First-principles data

With DFT (r2SCAN), we obtain for In_B at the As core of the 30° Shockley partial dislocation in BAs (F-43m) (Burgers vector 1/6⟨112⟩, line along ⟨110⟩, glide plane (111), core structure: glide set, with its core atoms paired along the line, one defect per 13.5 Å of line) a nearest-neighbor distance of In at the dislocation core, charge state 0 of 2.43 angstrom, a Loewdin partial charge of the indium atom at the dislocation core, for overall defect charge 0 of 0.16 e, a distance from the dislocation core center to the most stable site, q = 0 of 2.7 angstrom and an excess Voronoi volume of its most stable site in the clean dislocation core, for charge state 0 of 6.0 %.